First-principles data

Mg5RhAg (P4/mmm) by HSE06 (remark: without LO-TO splitting) -> highest zone-center phonon 300 cm⁻¹
NaIn₂Cl₃ (Immm) by LAK -> hole mass (harmonic mean over directions) 0.699 m_e